Calculations on the Si/Ti-terminated C54-TiSi2(131) surface with one top-plane Si atom replaced by Ta (c > b > a cell setting) with rev-vdW-DF2 yield a height of Ta above the clean surface's top atoms of -0.10 Å, a displacement of Ta from the lattice site of 0.13 Å, a distance from Ta to the nearest Ti of 2.59 Å, a distance from Ta to the nearest Si of 2.62 Å, a Bader charge of Ta of 0.10 e and a largest displacement of a host atom of 0.14 Å.